Computed values

Within r²SCAN, Ti3Co (Immm) (+3% shear strain between [100] and [001]) (remark: without LO-TO splitting) is found to have an ω_max(Γ) of 310 cm⁻¹. Within GGA-PBEsol, LaCu₃Ge (Cm, monoclinic) is found to have a formation energy from the elements of -0.33 eV atom⁻¹. Cs2AgCl7 (I4/mmm) was studied in r²SCAN (remark: without LO-TO splitting), where its ω_max(Γ) equals 351 cm⁻¹. SeTe₂ (P1, triclinic) (+0.5% biaxial strain in the (001) plane) was studied in r2SCAN+D3(BJ) (remark: without LO-TO splitting), where its ω_max(Γ) equals 177 cm⁻¹. In₂Al₂N₃As (Pmm2, orthorhombic) was studied in SevenNet-l3i5 (machine-learned potential) (remark: doubtful: it relaxed to a cell whose proportions differ from the given one's by over 8%), where its formation energy from the elements equals -0.40 eV atom⁻¹. Within HSE03+SOC, TiTaNi₂Al₄ (Pmm2, orthorhombic) (-3% uniaxial strain along [001], other dimensions held) is found to have a theoretical energy band gap of 0.00 eV. Within M05, InAlPAs (Pmm2, orthorhombic) is found to have a theoretical energy band gap of 2.46 eV. Within GGA-PBEsol, IrRhPt₁₀ (C2/m, monoclinic) (+4.5% biaxial strain in the (001) plane) is found to have an electronic density of states near the Fermi level (within about 0.4 eV) of 1.534 states/eV per atom and an average in-plane normal stress (+ tensile, − compressive) of 9.412 GPa. Within GGA-PBEsol, ordered Sr₅Mg₀.₅Cd₀.₅ (I4/mmm, tetragonal) (remark: without LO-TO splitting) is found to have an ω_max(Γ) of 164 cm⁻¹. Within r²SCAN, MgZn2SeTe2 (P3m1) (+3.6% uniaxial strain along [0001], other dimensions held) is found to have an average nearest-neighbor distance ⟨d_NN⟩ of 2.637 Å, a shortest center-to-vertex distance in the Te coordination polyhedron of 2.657 Å and a maximum distance from Te to its first-shell neighbors of 2.748 Å. Within RS-DDH, AuGaSeS (C2, monoclinic) is found to have a theoretical energy band gap of 2.58 eV. Sn₃Si₄C₃ (R3m, rhombohedral) (+1% biaxial strain in the (0001) plane) was studied in HISS (remark: doubtful), where its electronic density of states near the Fermi level (within about 0.2 eV) equals 0.067 states/eV per atom and its strain energy equals 2.212 meV per atom.